GFN1-xTB (tight binding) gives a 2D sheet of NbWMoS$_{6}$ a density of states N(E) averaged over approximately E$_{F}$ ± 0.2 eV of 0.634 states/eV per atom.